| formula | system | functional | remark | electron-impact ionization rate coefficient (Maxwellian electrons, kT = 2 eV) [m³/s] | electron-impact ionization rate coefficient (Maxwellian electrons, kT = 3 eV) [m³/s] | electron-impact ionization rate coefficient (Maxwellian electrons, kT = 5 eV) [m³/s] | electron-impact ionization rate coefficient (Maxwellian electrons, kT = 10 eV) [m³/s] |
|---|---|---|---|---|---|---|---|
| gaseous SnF | name: tin monofluoride | binary-encounter-Bethe (BEB) theory on Hartree-Fock orbitals with an ωB97M-V threshold | not checked against measurements | 6.6e-16 | 3.1e-15 | 1.3e-14 | 4.7e-14 |
| gaseous Ga(allyl)Me | name: (allyl)(methyl)gallium | binary-encounter-Bethe (BEB) theory on Hartree-Fock orbitals with an ωB97M-V threshold | not checked against measurements | 9.2e-16 | 4.9e-15 | 2.4e-14 | 1.1e-13 |
| gaseous Al(OSiH3) | name: (siloxo)aluminium | binary-encounter-Bethe (BEB) theory on Hartree-Fock orbitals with an ωB97M-V threshold | not checked against measurements | 3.9e-16 | 2.7e-15 | 1.5e-14 | 6.9e-14 |
| gaseous GaH3(PMe3) | name: trihydrido(trimethylphosphine)gallium | binary-encounter-Bethe (BEB) theory on Hartree-Fock orbitals with an ωB97M-V threshold | not checked against measurements | 6.4e-16 | 4.5e-15 | 2.6e-14 | 1.2e-13 |
| gaseous ScI2(OH) | name: hydroxodiiodoscandium | binary-encounter-Bethe (BEB) theory on Hartree-Fock orbitals with an ωB97M-V threshold | not checked against measurements; Hartree-Fock's electronic state may differ from DFT's | 7.9e-16 | 5.7e-15 | 3.2e-14 | 1.4e-13 |
| gaseous RhBr2 | name: rhodium dibromide | binary-encounter-Bethe (BEB) theory on Hartree-Fock orbitals with an ωB97M-V threshold | not checked against measurements; Hartree-Fock's electronic state may differ from DFT's | 3.8e-16 | 3.2e-15 | 2e-14 | 9.6e-14 |
| gaseous GaHBr2 | name: dibromohydridogallium | binary-encounter-Bethe (BEB) theory on Hartree-Fock orbitals with an ωB97M-V threshold | not checked against measurements | 2.8e-16 | 2.5e-15 | 1.7e-14 | 8.5e-14 |
| gaseous SiF3(OiPr) | name: trifluoro(isopropoxy)silane | binary-encounter-Bethe (BEB) theory on Hartree-Fock orbitals with an ωB97M-V threshold | not checked against measurements | 7.2e-17 | 9e-16 | 8.7e-15 | 6.3e-14 |
| gaseous SnF2(NH2) | name: amidodifluorotin | binary-encounter-Bethe (BEB) theory on Hartree-Fock orbitals with an ωB97M-V threshold | not checked against measurements | 1.1e-16 | 9.4e-16 | 6.8e-15 | 4.1e-14 |
| gaseous WO2(OH)(OtBu) | name: (tert-butoxo)(hydroxo)dioxotungsten | binary-encounter-Bethe (BEB) theory on Hartree-Fock orbitals with an ωB97M-V threshold | not checked against measurements; Hartree-Fock's electronic state may differ from DFT's | 1.8e-16 | 1.9e-15 | 1.6e-14 | 1e-13 |
| gaseous SiCl2(PH3) | name: dichloro(phosphine)silicon | binary-encounter-Bethe (BEB) theory on Hartree-Fock orbitals with an ωB97M-V threshold | not checked against measurements | 5.8e-16 | 4e-15 | 2.4e-14 | 1.1e-13 |
| gaseous GaCl(NEt2) | name: chloro(diethylamido)gallium | binary-encounter-Bethe (BEB) theory on Hartree-Fock orbitals with an ωB97M-V threshold | not checked against measurements | 4.9e-16 | 3.7e-15 | 2.4e-14 | 1.3e-13 |
| gaseous HfF | name: hafnium monofluoride | binary-encounter-Bethe (BEB) theory on Hartree-Fock orbitals with an ωB97M-V threshold | not checked against measurements; its ionization threshold is unsure; Hartree-Fock's electronic state may differ from DFT's | 1.3e-15 | 5.9e-15 | 2.2e-14 | 7.2e-14 |
| gaseous SnCl2(OEt) | name: dichloro(ethoxo)tin | binary-encounter-Bethe (BEB) theory on Hartree-Fock orbitals with an ωB97M-V threshold | not checked against measurements | 2.7e-16 | 2.5e-15 | 1.8e-14 | 1e-13 |
| gaseous GeHMe2Cl | name: chlorodimethylgermane | binary-encounter-Bethe (BEB) theory on Hartree-Fock orbitals with an ωB97M-V threshold | not checked against measurements | 2.2e-16 | 2.1e-15 | 1.5e-14 | 8.6e-14 |
| gaseous BCl(NEtMe) | name: chloro(ethylmethylamido)boron | binary-encounter-Bethe (BEB) theory on Hartree-Fock orbitals with an ωB97M-V threshold | not checked against measurements | 4.6e-16 | 3.1e-15 | 1.9e-14 | 9.9e-14 |